compound; space group; system; method; calculated band gap [eV]
Ga2GeTe; I-42d, no. 122; -; hybrid DFT (HSE06); 1.03
ZrAuGa; F-43m; +1.5% uniaxial strain along [001]; DFT (PBEsol); 0.52
Ca2PdPt3 intermetallic; R-3m, no. 166; -; hybrid DFT (HSE06); 0.00
SiGeO4; Cc; +1.6% biaxial strain in the (001) plane, other dimensions held; hybrid DFT (HSE06); 6.59